| compound | case | functional | remark | energy of the +1/0 charge transition level above the valence-band maximum of silicon [eV] |
|---|---|---|---|---|
| interstitial H near the interface of SiO2 on Si(110) | 0.0 Å into the Si from interface 2, bonded to 1 O at charge +1, bonded to 1 Si at charge -1 | HISS | one site in one model; a metastable level in HSE06; its depth differs with its charge; the same calculation in HSE06 missed its lab check | 1.36 |